Simulation summary

We ran r²SCAN on cubic AlBa₂O₆Sb (space group No. 225) and found that its mean longitudinal polar phonon is 72 meV.
We ran r²SCAN on orthorhombic BaF₂₂Nb₂Xe₅ (space group No. 69) and found that its strongest infrared line is 621 cm-1, its strongest infrared line's intensity is 1252 km/mol, its total infrared intensity is 7995 km/mol and its highest polar longitudinal frequency is 670 cm-1.
We ran r²SCAN on cubic Cr₄CuMgSe₈ (space group No. 216) (at 300 kelvin) and found that its cubic forces at classical thermal displacements percent of harmonic is 19, its four phonon percent of heat carrying phonons scattering is 6 and its tunnelling percent of conductivity is 2.
We ran r2SCAN and HSE06 on hexagonal BeCrDy₃S₇ (space group No. 173) and found that its highest polar longitudinal frequency is 555 cm-1.